adsorbed OH on the (110) surface of tungsten (1.14 nm² cell) was studied in RPBE//rev-vdW-DF2, where its average formation energy per adsorbate at a coverage of 0.9 nm⁻², relative to gas-phase H2O and H2 equals -0.78 eV, its average formation energy per adsorbate at a coverage of 3.5 nm⁻², relative to gas-phase H2O and H2 equals -0.81 eV, its average formation energy per adsorbate at a coverage of 5.3 nm⁻², relative to gas-phase H2O and H2 equals -0.82 eV, its average formation energy per adsorbate at a coverage of 7.0 nm⁻², relative to gas-phase H2O and H2 equals -0.81 eV, its average formation energy per adsorbate at a coverage of 8.8 nm⁻², relative to gas-phase H2O and H2 equals -0.78 eV and its average formation energy per adsorbate at a coverage of 10.5 nm⁻², relative to gas-phase H2O and H2 equals -0.77 eV.
gaseous MeCp (name: methylcyclopentadienyl radical) was studied in ωB97M-V without VV10//ωB97X-D3(BJ) (remark: not checked against measurements), where its mean electronic polarisability at zero frequency equals 10.6 Å3.
Within r²SCAN, an In atom (neighbours O at 2.03, 2.12, 2.26 and 2.27 Å; H at 1.74 Å; nearest metal In at 3.15 Å; 1.74 Å from the defect) at an O vacancy holding two H (charge 0; as two H on metals; the missing O was bonded to 4 In; nearest metals In at 2.1 Å, In at 2.4 Å, In at 2.7 Å, In at 2.8 Å and In at 3.5 Å) in In2O3 (amorphous) (remark: such values missed their lab check, which had only other elements; a learned potential made the glass; includes a lasting rearrangement of the glass) is found to have a C_Q (e²qQ/h) of ¹¹⁵In of -465 MHz and an electric-field-gradient (EFG) asymmetry η of 0.37.
the reaction Nb(CH2)* → Nb* + CH2* on Si-terminated NbSi2(10-12) was studied in harmonic transition-state theory on r2SCAN+rVV10//rev-vdW-DF2 (remark: the same calculation in rev-vdW-DF2 missed its lab check on barriers; the surface itself rearranges), where its log10 of the reverse rate constant in s⁻¹ at 300 °C, per site at unit coverages equals 4.5.